DFT results

r2SCAN predicts that MgO3Os (R-3c, no. 167) (remark: doubtful: it includes the strain energy of another functional's geometry) has an energy of formation of -1.64 eV per atom.

PBEsol gives Al2Cd (I4/mmm, no. 139) (remark: doubtful: it includes the strain energy of another functional's geometry) an energy of formation of 0.10 eV per atom.

PBEsol gives C49 HfSi2 (Cmcm, no. 63) an energy of formation of -0.66 eV per atom.

PBE gives Sn2Si3Ge5 (Imm2) an energy of formation of 0.06 eV per atom.

PBE predicts that Ta2NbWO8 (P-1) has an energy of formation of -2.43 eV per atom.

PW91 predicts that Co4Fe6NiPt (C2/m, no. 12) (remark: doubtful: it includes the strain energy of another functional's geometry) has an energy of formation of -0.06 eV per atom.

MACE-MPA-0 (machine-learned potential) gives ScInO3 (C2/m) an energy of formation of -2.65 eV per atom.

optB88-vdW predicts that Ga2SeS (P-6m2) has an energy of formation of -0.67 eV per atom.